DFT results

compound; system; theory; remark; harmonic vibrational wavenumber ν̃ [cm-1]; harmonic freq. (deuterated, H → D) [cm-1]
α-cristobalite SiO2(101) with 4.9 single silanols per nm²; "band of the Mo-O stretch of OH bonded to Mo (mixed with the motion of the slab's own bonds; one mode per cell) at the reacting site after the step O-MoCl3(OH)* + H2O → O-MoCl2(OH)2* + HCl (earlier: MoCl5 binds at O-H and loses Cl as HCl, then H2O replaces the grafted group's Cl with OH, releasing HCl), 1.6 nm² cell"; r²SCAN+rVV10; "such values missed their lab check in r2SCAN+rVV10; the product may have lower forms; less sure, as it couples to atoms that were held"; 682; 674